intermetallic Ni3CuAl2 (100) surface (Cmmm), film thickness 5.2 Å | DFT-LDA | work function: 4.54 eV
FeZn2 (I41/amd), (001) surface, 5.4 Å film | HSEsol | density of states within about 0.2 eV of the Fermi level: 0.258 states/eV per atom | spin polarisation near the Fermi level: -2.13 % | largest spin moment on one atom: 2.920 μB
intermetallic LaRuNiGa2 (P4/nmm) | HSE | density of states within about 0.2 eV of the Fermi level: 0.487 states/eV per atom
Ru3CuAl4 (Pmmm), neutral Cu vacancy, 32-atom cell | optPBE-vdW | density of states within about 0.4 eV of the Fermi level: 0.363 states/eV per atom
NiPt (C2/m), Ag substituting for Ni (next to 4 Ni and 8 Pt), 1 in 16 | r²SCAN+rVV10 | density of states within about 0.4 eV of the Fermi level: 0.988 states/eV per atom | spin polarisation near the Fermi level: -50.73 % | net spin moment of the cell: 17.87 μB | largest spin moment on one atom: 1.000 μB
Hf2WTiO8 (C2), neutral O vacancy (next to 2 Hf and 1 Ti), 36-atom cell, from the pure elements | GGA-PBEsol (remark: doubtful) | formation energy: 6.33 eV
Cu2MoBr6 (R-3), sheet, 1 layer | HSE06+D3(BJ) | largest spin moment on one atom: 1.759 μB
CdZnSe2 (Pmn21), neutral Cd vacancy, 32-atom cell | r²SCAN (remark: doubtful: the moment doesn't fit the electron count, so bands are partly filled on this k-mesh) | net spin moment of the cell: 1.041 μB | largest spin moment on one atom: 0.138 μB
intermetallic Nb2VPd9 (P4/mmm), neutral palladium monovacancy (site 3 of 4), 24-atom supercell | r²SCAN (remark: doubtful) | density of states within about 0.4 eV of the Fermi level: 0.653 states/eV per atom
N2 O1 Zr2 (I4/mmm), neutral zirconium self-interstitial, relative to the pure elements, supercell of 25 atoms | DFT-LDA (remark: doubtful: it includes the strain energy of another functional's geometry) | formation energy: 1.15 eV
TiIrP (P-62m), (10-10) surface, 21.5 Å film | r²SCAN | work function: 4.04 eV
Ba4 Ca5 Se3 Te6 (C2) | r²SCAN (remark: doubtful) | electron effective mass: 0.39 electron masses